DFT results

CeH2P2O6 in P-3m1, sheet, 2 layers by HSE06+D3 -> theoretical band gap E_g 3.44 eV
Bi2CaLi2Na2(11-20) slab in R-3m, 7.4 Å film by HSE06 -> valence band maximum below the vacuum level 4.09 eV
Nb3Te2 in I4/mmm, sheet, 2 layers by r2SCAN+rVV10 -> density of states within about 0.2 eV of the Fermi energy 0.460 states/eV per atom
Al2ScSi2 in P-3m1 by PBEsol -> volume 18.1 Å^3/atom
NbOBr2 in C2, sheet, 1 layer by HSE06+D3 -> theoretical band gap E_g 1.94 eV
Pd4YP2 in P42/mnm by PBEsol -> density of states within about 0.4 eV of the Fermi energy 0.573 states/eV per atom
MoB-type WB(100) slab, 6.2 Å film by r2SCAN -> theoretical band gap E_g 0.00 eV; vs lab value: bulk WB (I41/amd): band gap 0 eV (a metal, no gap)
Bi2GeO5 in Cmc21 by G0W0+BSE -> reflectivity at 589 nm 15.07 %, n at 589 nm 2.269
Ge4SeTe2S in Cm by PBEsol -> ρ_calc 5.698 g cm⁻³, mean nearest-neighbor separation 2.616 Å, lattice parameter a 8.306 Å, lattice constant b 8.081 Å, lattice constant c 11.97 Å, cell angle beta (conventional cell) 107.7 deg
ZnCu2Sr2(100) slab in Immm, 8.5 Å film by LDA (remark: doubtful: it includes the strain energy of another functional's geometry) -> surface energy 0.81 J/m²
AlGa5P5As in P3m1, Sn-for-P substitution (site 1 of 5), 1 in 15 by r2SCAN+D3(BJ)-ATM -> substitution energy 2.28 eV
AgAuCuSn in P21/m, (010) surface, 9.0 Å film by HSE06 -> E_vac − E_F 4.49 eV
Cu2YMg4 in R-3m by SevenNet-0 (machine-learned potential) (remark: doubtful: it relaxed to a cell whose proportions differ from the given one's by over 8%; without LO-TO splitting) -> ω_max(Γ) 265 cm-1
Na6AsBi(11-20) slab in P-6m2, 5.2 Å film by optPBE-vdW (remark: doubtful: it includes the strain energy of another functional's geometry) -> surface energy 0.33 J/m²
Y2SiMoO8 in C2, neutral Mo-on-Y antisite (site 1 of 2), 24-atom cell by r2SCAN -> theoretical width of the largest electronic gap close to E_F 1.370 eV, theoretical occupied-unoccupied gap 0.347 eV
FrK2As in Fm-3m, Si substituting for As, 1 in 8 by r2SCANh -> net spin magnetization integrated over the cell 1 Bohr magnetons, maximum spin magnetic moment on a single atom 0.177 Bohr magnetons
MoTi5C6(010) slab in C2/m, 9.1 Å film by WC (remark: doubtful: it includes the strain energy of another functional's geometry) -> surface energy 3.82 J/m²
Nb5Mn in P4/mmm, neutral Mn vacancy, 24-atom cell, Nb-rich by PET-OMat-S (machine-learned potential) -> formation energy 2.20 eV
TiCu2Li2S4(001) slab in I-42m, 11.2 Å film by r2SCAN+rVV10 -> theoretical lowest direct band-gap energy E_dir 2.088 eV
TaCo2Ni, (100) film, about 9 Å thick by PBEsol -> lattice parameter a 3.592 Å, lattice constant b 7.327 Å, mean nearest-neighbor separation 2.473 Å, thickness between the outermost atoms 7.168 Å
Nb3Ti4(001) slab in I4/mmm, 11.1 Å film by HSEsol (remark: doubtful: it includes the strain energy of another functional's geometry) -> surface energy 2.80 J/m²
InAgLi2Cl6 in R3 by HSE06 -> theoretical width of the largest electronic gap close to E_F 3.711 eV, theoretical occupied-unoccupied gap 3.711 eV
Pt2YB in P3212, Al-for-Pt substitution, 1 in 18 by HSE06 (remark: doubtful: it includes the strain energy of another functional's geometry) -> substitution energy 2.49 eV
Au8CuGe2 in C2/m, (010) surface, 16.0 Å film by HISS -> E_vac − E_F 4.83 eV
SrTeO4 in C2/c by HSE06 -> theoretical width of the largest electronic gap close to E_F 3.556 eV
GaCr4AuS8 in F-43m, Cd-for-Au substitution, 1 in 4 by r2SCAN (remark: not the ground state) -> density of states within about 0.4 eV of the Fermi energy 0.159 states/eV per atom, net spin magnetization integrated over the cell 47.09 Bohr magnetons, maximum spin magnetic moment on a single atom 2.869 Bohr magnetons
Ga2RhSr6(10-10) slab in P-62m, 7.6 Å film by PET-OMAD-S (machine-learned potential) -> surface energy 0.41 J/m²
FeCaBa2O6 in Fm-3m, neutral vacant O site, 30-atom cell, from the pure elements by r2SCAN -> formation energy 0.15 eV
UNi2Al3 in Cmmm, neutral Al vacancy (site 1 of 2), 36-atom cell, from the pure elements by SevenNet-0 (machine-learned potential) -> formation energy 1.67 eV
ZrSSe in Pmn21, sheet, 3 layers by r2SCAN+D3(BJ) -> energy of cleavage 0.34 J/m²
Mn2SrF6(010) slab in C2/m, 6.1 Å film by PBEsol (remark: not the ground state) -> net magnetic moment μ 1.11 Bohr magnetons per atom
Rh3Sc2Y in P4/mmm, Au-for-Rh substitution (13-fold site), 1 in 12 by vdW-DF3-opt2 (remark: doubtful: it includes the strain energy of another functional's geometry) -> substitution energy 0.36 eV